{"formula": "dried amorphous SiO2, with strained, exposed Si and 1.4 free OH per nm²", "case": "reaction [C2H6N]* + MoO2Cl2 → Cl* + [C2H6N]MoO2Cl at a full inhibitor layer of (dimethylamino)trimethylsilane (bound by SiMe3(NMe2) → SiC3H9* + C2H6N*; 0.7 per nm²), 1.45 nm² cell", "xc": "optB88-vdW//r2SCAN+rVV10", "remark": "not checked against measurements; one patch of a glass that a learned potential made; the slab has a lower form", "transition-state energy (relative to the separated reactants) [eV]": 1.07, "activation barrier (from the adsorbed state) [eV]": 2.07, "reaction energy (from the separated reactants to the adsorbed products) [eV]": -0.84, "reaction energy (from the separated reactants to the separated products) [eV]": 0.10}